Simulation summary

monoclinic (P21/c) Hf0.5Zr0.5O2 with Al on 6.25% of cation sites and F on 3.12% of anion sites (stress-free, Hf15Zr15Al2O62F2 SQS supercell, one configuration) was studied in r2SCAN+rVV10 (remark: not checked against measurements), where its energy above the polar orthorhombic phase (Pca2_1) equals -37.7 meV per formula unit.